First-principles data

| Compound | Symmetry | Case | Functional | Result |
|---|---|---|---|---|
| Cr$_{2}$NbN$_{3}$ | No. 71 | - | LAK | net magnetic moment μ 0.7 μ_B/atom |
| VTi$_{2}$ZrN$_{4}$ | No. 10 | - | PET-OMat-S (machine-learned potential) | polycrystalline shear modulus in the Voigt-Reuss-Hill approximation 141.8 GPa; Young's modulus E in the Hill approximation 358.1 GPa |
| CaPbCrNbO$_{6}$ | No. 216 | - | DFT-PBE | mass density 6.539 g/cc; average nearest-neighbour interatomic distance 2.138 Å; a-axis length 7.915 Å; mean Ca-site bond distance (CN = 12) 2.798 Å |
| Na$_{3}$AsS$_{4}$ | No. 217 | with the lattice vectors of Na$_{3}$PS$_{4}$ | DFT (LDA) | polycrystalline shear modulus in the Voigt-Reuss-Hill approximation 15.56 GPa; Young's modulus E in the Hill approximation 40.79 GPa; C$_{11}$ 63.52 GPa; C$_{12}$ 22.15 GPa; C$_{44}$ 12.84 GPa |